DFT results

near-interfacial V atom occupying one Si site in a stack of SiO2 on the polar planes of 4H-SiC, 1.3 Å into the 4H-SiC from interface 2, the C face, (000-1), of 4H-SiC against SiO2, at a site bonded to 4 C | HISS (remark: one site in one model; includes a wider rearrangement of the stack; not converged with the cell's size) | U_eff = E(q+1) + E(q−1) − 2E(q) at q = -1: 2.01 eV | U_eff = E(q+1) + E(q−1) − 2E(q) at q = -2: -0.73 eV